First-principles data

compound & space group & method & result \\
\hline
VF2 & P42/mnm & r²SCAN+U & nearest-neighbour bond length d(V–F) 2.08 Å \\
Li2MnAlS4 & P2/m & DFT-r2SCAN & nearest-neighbour bond length d(Mn–S) 2.39 Å; nearest-neighbour bond length d(Al–S) 2.40 Å; nearest-neighbour bond length d(Li–S) 2.55 Å \\
Ag2CuBr2Cl & Cmc21 & r²SCAN+rVV10 & nearest-neighbour bond length d(Cu–Cl) 2.28 Å; nearest-neighbour bond length d(Cu–Br) 2.54 Å; nearest-neighbour bond length d(Ag–Cl) 2.66 Å \\
Ti4Mn3Ir & Pmmm & DFT-r2SCAN & nearest-neighbour bond length d(Ti–Mn) 2.53 Å; nearest-neighbour bond length d(Ti–Ir) 2.63 Å \\